At the PBE0 level, AlGaTe3 (space group Imm2) (1 + 1 superlattice) shows a calculated energy band gap of 2.35 eV.
According to DFT-PBEsol, RhRuHf2 (space group P4/mmm) (periodic 1/1 multilayer) has a calculated energy band gap of 0.00 eV.
According to DFT-r2SCAN, Co3RuNb2 (space group R-3m) has a calculated energy band gap of 0.00 eV.
According to CAM-B3LYP, K6OSe2 (space group P-3m1) has a calculated energy band gap of 5.46 eV.
At the r2SCANh level, ordered Ga0.5Al0.25In0.25P0.25As0.75 (space group Pm) (periodic 1/1 multilayer) shows a calculated energy band gap of 1.56 eV.
According to DFT-HSE06, Pb2PtYb (space group P4/mmm) has a calculated energy band gap of 0.00 eV.
According to HSEsol, ordered Ta0.5Nb0.5Te2 (space group P3m1) (periodic 2/2 multilayer) has a calculated energy band gap of 0.00 eV.
At the DFT-HSE06 level, YSeS (space group Pmmn) (2 + 2 superlattice) shows a calculated energy band gap of 1.40 eV.